Computed values

1. CuAu-I GaAlAs₂, Ga-site Ta (Ta_Ga), an ordered alloy, with the pure elements as reservoirs: HSE06 (remark: a hybrid suits this metal reservoir poorly; not checked against measurements) formation energy with Fermi level in mid gap 2.44 eV, most stable charge with Fermi level in mid gap 0.00 e, formation energy with Fermi level at valence band top (charge +2) 1.35 eV, formation energy with Fermi level at valence band top (charge +1) 1.61 eV, formation energy with Fermi level at valence band top (charge 0) 2.44 eV
2. β-Ga₂O₃, O-site Br (Br_O), on the 4i site with 3 Ga neighbours at a mean 1.91 Å, with the pure elements as reservoirs: rev-vdW-DF2 with HSE06 band edges (remark: not converged with the cell's size; not checked against measurements) formation energy with Fermi level in mid gap 3.24 eV, most stable charge with Fermi level in mid gap 1 e
3. diamond-cubic Ge (Fd3̄m, No. 227), substitutional Br impurity (Br_Ge), with the pure elements as reservoirs: HSE06 (remark: an unsure finite-size correction; not checked against measurements) formation energy with Fermi level in mid gap 2.88 eV, most stable charge with Fermi level in mid gap 1 e, formation energy with Fermi level at valence band top (charge +2) 2.41 eV, formation energy with Fermi level at valence band top (charge +1) 2.50 eV, formation energy with Fermi level at valence band top (charge 0) 2.95 eV
4. monoclinic HfO₂ (P2₁/c, No. 14), Hf-site Sc (Sc_Hf), with the pure elements as reservoirs: r2SCAN with HSE06 band edges (remark: not checked against measurements) formation energy with Fermi level in mid gap 0.84 eV, most stable charge with Fermi level in mid gap -1 e
5. wurtzite ZnO (P63mc), interstitial K, with the pure elements as reservoirs: HSE06 (remark: a lower state may be missing; not checked against measurements) formation energy with Fermi level in mid gap 2.33 eV, most stable charge with Fermi level in mid gap 1 e, formation energy with Fermi level at valence band top (charge +1) 1.06 eV
6. α-Si3N4 (P31c), interstitial Al, with the pure elements as reservoirs: HSE06 (remark: a lower state may be missing; the guest may have taken a host atom's site; not checked against measurements) formation energy with Fermi level in mid gap 3.93 eV, most stable charge with Fermi level in mid gap 1 e, formation energy with Fermi level at valence band top (charge +1) 0.86 eV, formation energy with Fermi level at valence band top (charge 0) 4.22 eV, formation energy with Fermi level at valence band top (charge -1) 8.19 eV
7. wurtzite BeO (P63mc), Y on Be's site, with the pure elements as reservoirs: HSE06 (remark: a hybrid suits this metal reservoir poorly; not checked against measurements) formation energy with Fermi level in mid gap 3.66 eV, most stable charge with Fermi level in mid gap 1 e, formation energy with Fermi level at valence band top (charge +1) -1.12 eV, formation energy with Fermi level at valence band top (charge 0) 6.54 eV, formation energy with Fermi level at valence band top (charge -1) 14.76 eV, formation energy with Fermi level at valence band top (charge -2) 23.31 eV
8. wurtzite AlN (P63mc), interstitial Ti, with the pure elements as reservoirs: HSE06 (remark: a lower state may be missing; a hybrid suits this metal reservoir poorly; not checked against measurements) formation energy with Fermi level in mid gap 5.36 eV, most stable charge with Fermi level in mid gap 2 e, formation energy with Fermi level at valence band top (charge +4) -3.24 eV, formation energy with Fermi level at valence band top (charge +3) -2.46 eV, formation energy with Fermi level at valence band top (charge +2) -0.23 eV, formation energy with Fermi level at valence band top (charge +1) 3.47 eV
9. trigonal YOF, Y-site W (W_Y), with the pure elements as reservoirs: r2SCAN with HSE06 band edges (remark: not checked against measurements) formation energy with Fermi level in mid gap 6.97 eV, most stable charge with Fermi level in mid gap 2 e
10. fluorite CaF₂, Ca-site Sc (Sc_Ca), with the pure elements as reservoirs: rev-vdW-DF2 with HSE06 band edges (remark: not checked against measurements) formation energy with Fermi level in mid gap -0.50 eV, most stable charge with Fermi level in mid gap 1 e
11. orthorhombic Si₂ON₂ (Cmc2₁, No. 36), O-site B (B_O), with the pure elements as reservoirs: HSE06 (remark: not checked against measurements) formation energy with Fermi level in mid gap 8.90 eV, most stable charge with Fermi level in mid gap 0.00 e, formation energy with Fermi level at valence band top (charge +3) 4.48 eV, formation energy with Fermi level at valence band top (charge +1) 6.38 eV, formation energy with Fermi level at valence band top (charge 0) 8.90 eV, formation energy with Fermi level at valence band top (charge -1) 12.58 eV
12. monoclinic As₂Se₃ (P2₁/c, No. 14), interstitial W (Wᵢ), with the pure elements as reservoirs: HSE06 (remark: a lower state may be missing; a hybrid suits this metal reservoir poorly; not checked against measurements) formation energy with Fermi level in mid gap 1.98 eV, most stable charge with Fermi level in mid gap 0.00 e, formation energy with Fermi level at valence band top (charge +3) 0.05 eV, formation energy with Fermi level at valence band top (charge +1) 1.02 eV, formation energy with Fermi level at valence band top (charge 0) 1.98 eV, formation energy with Fermi level at valence band top (charge -2) 5.09 eV